a slab model of the orthorhombic Pca21 HfO2 (111) surface (free-standing, 5 cation layers) (polar axis c, with 4 × (O replaced by NH) on each face per 45 Å² cell) was studied in r2SCAN+rVV10 (remark: not checked against measurements), where its parent-crystal ΔE vs. bulk monoclinic (P21/c) equals 44.8 meV per cation.

a slab model of the orthorhombic Pca21 Hf0.5Zr0.5O2 (111) surface (free-standing, 5 cation layers) (polar axis c, Hf and Zr in alternate planes, with 1 × (O²⁻ added on the positive face and O²⁻ taken off on the negative face) per 45 Å² cell) was studied in r2SCAN+rVV10 (remark: not checked against measurements), where its parent-crystal ΔE vs. bulk monoclinic (P21/c) equals 38.7 meV per cation.

Within r2SCAN on r2SCAN+rVV10 geometries, a slab model of the orthorhombic Pca21 ZrO2 (101) surface (free-standing, 8 cation layers) (polar axis c, with 2 × (O replaced by 2 F) on each face per 37 Å² cell) (remark: not checked against measurements) is found to have a parent-crystal ΔE vs. bulk monoclinic (P21/c) of 50.0 meV per cation.